formula  space group  functional  remark  result
orthorhombic Gd7 Hf1 O32 Si1 V7  Fmm2, No. 42  DFT-HSE06  the magnetic order is undecided  maximum atomic magnetic moment μ_max 6.89 μB; magnetisation μ0M 0.12 T; energetic preference for ferromagnetism over the lowest-lying alternative ordering -1 meV per magnetic atom
orthorhombic Mn2 N1 Zn1  Cmcm, No. 63  DFT-r2SCAN  -  maximum atomic magnetic moment μ_max 3.16 μB; magnetisation μ0M 0.00 T; magnitude of the spin polarisation of the Fermi-level density of states 0.00 %; energetic preference for ferromagnetism over the lowest-lying alternative ordering -218 meV per magnetic atom
monoclinic I9 Os1 Re2  P21/m, No. 11  r2SCAN+rVV10  -  maximum atomic magnetic moment μ_max 0.31 μB; magnetisation μ0M 0.00 T; energetic preference for ferromagnetism over the lowest-lying alternative ordering -2 meV per magnetic atom
tetragonal Be1 Fe2  I4/mcm, No. 140  DFT-r2SCAN  -  maximum atomic magnetic moment μ_max 2.67 μB; magnetisation μ0M 1.87 T; magnitude of the spin polarisation of the Fermi-level density of states 34 %; energetic preference for ferromagnetism over the lowest-lying alternative ordering 177 meV per magnetic atom
tetragonal Ru10 Sr1 Ta19  P4/mmm, No. 123  DFT-r2SCAN  the magnetic order is undecided  maximum atomic magnetic moment μ_max 0.17 μB; magnetisation μ0M 0.02 T; magnitude of the spin polarisation of the Fermi-level density of states 15 %; energetic preference for ferromagnetism over the lowest-lying alternative ordering 0.0 meV per magnetic atom
tetragonal Ni1 O6 Ru1 Sr2  P4/mbm, No. 127  DFT-r2SCAN  the magnetic order is undecided  maximum atomic magnetic moment μ_max 1.47 μB; magnetisation μ0M 0.38 T; magnitude of the spin polarisation of the Fermi-level density of states 80 %; energetic preference for ferromagnetism over the lowest-lying alternative ordering 3 meV per magnetic atom
monoclinic Hf23 Mo1 O64 Ti8  Cm, No. 8  DFT-r2SCAN  the magnetic order is undecided  maximum atomic magnetic moment μ_max 1.20 μB; magnetisation μ0M 0.02 T
Y11CrW12O48  P2/m  r2SCAN+U  the magnetic order is undecided  maximum atomic magnetic moment μ_max 2.51 μB; magnetisation μ0M 0.19 T; energetic preference for ferromagnetism over the lowest-lying alternative ordering 0.0 meV per magnetic atom
rhombohedral Al3 B8 Ce1 In4 O24  R-3, No. 148  DFT-HSE06  the magnetic order is undecided  maximum atomic magnetic moment μ_max 0.93 μB; magnetisation μ0M 0.03 T; energetic preference for ferromagnetism over the lowest-lying alternative ordering 0.0 meV per magnetic atom
triclinic Fe1 Ge2 Pr1  P-1, No. 2  DFT-r2SCAN  4f moments left out  maximum atomic magnetic moment μ_max 2.27 μB; magnetisation μ0M 0.00 T; magnitude of the spin polarisation of the Fermi-level density of states 0.00 %; energetic preference for ferromagnetism over the lowest-lying alternative ordering -62 meV per magnetic atom
monoclinic Cu11 O12  C2/m, No. 12  r2SCAN+U+rVV10  the magnetic order is undecided  maximum atomic magnetic moment μ_max 0.64 μB; magnetisation μ0M 0.00 T; magnitude of the spin polarisation of the Fermi-level density of states 0.00 %; energetic preference for ferromagnetism over the lowest-lying alternative ordering -27 meV per magnetic atom
orthorhombic Na1 Np1 O3  Pnma, No. 62  DFT-r2SCAN  -  maximum atomic magnetic moment μ_max 1.75 μB; magnetisation μ0M 0.33 T; energetic preference for ferromagnetism over the lowest-lying alternative ordering 9 meV per magnetic atom